| Compound | Symmetry | Method | Magnetic moment [Bohr magnetons per atom] |
|---|---|---|---|
| LaYC | Pmmn | r²SCAN+rVV10 | 0.05 |
| LiUHfS4 | Imma | r²SCAN | 0.00 |
| BiCu₂F₈ | I422 | r²SCAN | 0.09 |
| KCr(SeO4)2 | C2/m | r²SCAN | 0.00 |
| CrFe₂Pt₉ | P4/mmm | r²SCAN | 0.00 |
| CsPu₂Cl₅ | Immm | r²SCAN+rVV10 | 1.50 |
| Ba₃V₂Se₃S₄ | P6₃ | r²SCAN+rVV10 | 0.17 |
| Na₃CeAc₂S₆ | C2/m | r²SCAN+rVV10 | 0.08 |